At the HSE06 hybrid DFT level, orthorhombic W (Ibam) shows a density of states within about 0.2 eV of the Fermi energy of 0.691 states/eV per atom.